First-principles data

Compound	Space group	Case	Method	Remark	Energy of formation [eV]
Cu₄In₃AlO₈	P3̄m1, no. 164	V_In× (site 2 of 2), 48-atom supercell, elemental reference states	vdW-DF2	doubtful: it includes the strain energy of another functional's geometry	5.46
CuInGa₄O₈	F4̄3m, no. 216	V_O× (next to 1 Cu and 3 Ga), 28-atom supercell, elemental reference states	PBEsol	-	4.13
TaMo₂CN₂	P6̄m2, no. 187	V_Ta×, 24-atom supercell, elemental reference states	r²SCAN+SOC	doubtful: it includes the strain energy of another functional's geometry	2.70
RbZn₄As₃	P4/mmm, no. 123	V_Rb×, 32-atom supercell, elemental reference states	SevenNet-l3i5 (machine-learned potential)	-	1.66
Ca₂VO₃	C2/m, no. 12	Vac_Ca×, 48-atom supercell, elemental reference states	optB88-vdW	doubtful: it includes the strain energy of another functional's geometry	2.83
ScNi₂Au	P4/mmm, no. 123	Au_Sc×, 32-atom supercell, elemental reference states	PBEsol	-	2.06
HfRh₆SiP₃	P6̄, no. 174	V_Rh× (11-fold site), 33-atom supercell, elemental reference states	MS-B86bl	doubtful: it includes the strain energy of another functional's geometry	1.73
Ge₄Si₉C	Cm, no. 8	Si_Ge× (next to 4 Si), 28-atom supercell, elemental reference states	PET-OMat-S (machine-learned potential)	-	-0.07
Zr₃CoPtNiAl₃	P3, no. 143	Oᵢ×, 27-atom supercell, elemental reference states	HSE06	doubtful: it includes the strain energy of another functional's geometry	-1.93
In₇P₂Sb₅	Cm, no. 8	In_Sb× (site 4 of 5), 42-atom supercell, elemental reference states	SevenNet-l3i5 (machine-learned potential)	-	0.72
SnGeSSe₃	C2/m, no. 12	Se_Sn×, 24-atom supercell, elemental reference states	vdW-DF3-opt1	doubtful: it includes the strain energy of another functional's geometry	1.62
Ge2Si3	I-4m2	neutral Ge vacancy (next to 2 Ge and 2 Si), 50-atom cell, Si-rich	r²SCAN+rVV10	doubtful: it includes the strain energy of another functional's geometry	3.44
In₄N₃P	P3m1, no. 156	V_P×, 32-atom supercell, elemental reference states	r²SCAN	-	0.45
Sc4In3AlN8	Pm	neutral N vacancy (next to 2 Al, 3 In and 1 Sc), 32-atom cell, from the pure elements	PBEsol	-	2.10
Rh₂PdSn	I4/mmm, no. 139	V_Rh×, 32-atom supercell, elemental reference states	OFR2	doubtful: it includes the strain energy of another functional's geometry	0.58
CaZrCu₂	P4/mmm, no. 123	Ca_Zr×, 32-atom supercell, elemental reference states	vdW-DF2	doubtful: it includes the strain energy of another functional's geometry	-0.13